{"formula": "InGa3Sb4", "sg": "P-43m", "xc": "PBEsol", "remark": "doubtful", "Hill shear modulus [GPa]": 16.70, "Young's modulus (Voigt–Reuss–Hill average) [GPa]": 45.10, "highest zone-center phonon frequency of the computed cell [cm⁻¹]": 202.4, "Hill-averaged Poisson ratio": 0.350, "Vickers hardness predicted by an empirical model [GPa]": 2.522, "longitudinal sound speed in the polycrystalline material [km s⁻¹]": 3.590}